{"formula": "Th2SbN2", "sg": "I4/mmm", "xc": "r²SCAN+rVV10", "formation energy per atom [eV/atom]": -1.78}
{"formula": "monoclinic Ga1 Pd2 Pt3", "sg": "Cm, #8", "xc": "r2SCAN", "formation energy per atom [eV/atom]": -0.32}
{"formula": "tetragonal Al1 Ge2 Ru2", "sg": "P4/mmm, #123", "xc": "r2SCAN", "formation energy per atom [eV/atom]": -0.44}
{"formula": "NdCuO2", "sg": "P63/mmc", "xc": "r2SCAN", "formation energy per atom [eV/atom]": -2.44}
{"formula": "NiIn2", "sg": "Fm-3m", "xc": "r2SCAN", "formation energy per atom [eV/atom]": -0.19}
{"formula": "orthorhombic La1 Rh1 Sb1", "sg": "Pnma, #62", "xc": "r2SCAN", "formation energy per atom [eV/atom]": -1.10}
{"formula": "AcRh2B2", "sg": "Fddd", "xc": "r2SCAN", "formation energy per atom [eV/atom]": -0.70}
{"formula": "double perovskite Ba2InSbO6", "xc": "r²SCAN+rVV10", "formation energy per atom [eV/atom]": -2.50}
{"formula": "hexagonal B2 Dy1 Ru3", "sg": "P6/mmm, #191", "xc": "r2SCAN", "formation energy per atom [eV/atom]": -0.52}
{"formula": "LiCuO2", "sg": "I41/amd", "xc": "r2SCAN", "formation energy per atom [eV/atom]": -1.24}
{"formula": "chalcopyrite zinc tin phosphide", "sg": "I-42d, #122", "expt.": "formation enthalpy -86.6 kJ/mol", "xc": "r²SCAN+rVV10", "formation energy per atom [eV/atom]": -0.27}
{"formula": "Sc3PbB", "sg": "Pm-3m", "xc": "r²SCAN+rVV10", "formation energy per atom [eV/atom]": -0.64}
{"formula": "rhombohedral B2 Mg3 Ni7", "sg": "R-3m, #166", "xc": "r2SCAN", "formation energy per atom [eV/atom]": -0.30}
{"formula": "GeSe", "sg": "Cmc21", "expt.": "GeSe (Pnma): formation enthalpy -50.3 kJ/mol, or -0.261 eV/atom (298.15 K, fluorine combustion calorimetry)", "xc": "r²SCAN+D4", "formation energy per atom [eV/atom]": -0.21}
{"formula": "monoclinic K3 Mo2 Na1 O8", "sg": "C2/c, #15", "xc": "r2SCAN", "formation energy per atom [eV/atom]": -2.27}
{"formula": "tetragonal La1 Sc1 Si1", "sg": "P4/nmm, #129", "xc": "r2SCAN", "formation energy per atom [eV/atom]": -0.70}